formula, symmetry, functional, remark, formation enthalpy [eV per atom]
AgCo2La, "P4/mmm, No. 123", RPA@PBEsol, doubtful: it includes the strain energy of another functional's geometry, 0.4
Hg2Cd2SSeTe2, "Cmm2, No. 35", TPSS, doubtful: it includes the strain energy of another functional's geometry, -0.3
HfZn2, P6/mmm, TM, -, -0.2
Ru2NiGa, P4/mmm, PET-OMat-S (machine-learned potential), -, 0.0
BiRb2OF5, "I4mm, No. 107", DFT (LDA), doubtful: it includes the strain energy of another functional's geometry, -2.3
PbHgCu2S4, "I-42m, No. 121", PET-OMat-S (machine-learned potential), -, -0.2
PtSnS2Se2, "C2/m, No. 12", DFT-r2SCAN, doubtful: it includes the strain energy of another functional's geometry, -0.5
ZnSr2, "I4/mmm, No. 139", rMS-RPBEl, -, -0.1